Simulation summary

compound	symmetry	system	theory	remark	isotropic ²⁷Al hyperfine coupling a [MHz]	axial ²⁷Al hyperfine coupling b (A∥ = a + 2b) [MHz]
α-aluminum oxide	R-3c, #167	complex of a calcium substitutional on aluminum and a missing oxygen atom, charge +2, spin 1/2, about C1 symmetry, nucleus: Al with 6 O at 1.83 to 1.97 Å, 1.89 Å from the atom with the most spin	PBEsol on HSE06 geometries	the isotropic part lacks core polarization	-17.4	0.55
w-aluminum nitride	-	complex of a beryllium substitutional on aluminum and a scandium substitutional on aluminum, charge 0, spin 1/2, about C1 symmetry, nucleus: Al with 4 N at 1.87 to 1.90 Å, 1.88 Å from the atom with the most spin, the lower in isotropic coupling's size of 2 such	HSE	the isotropic part lacks core polarization	-27.6	1.08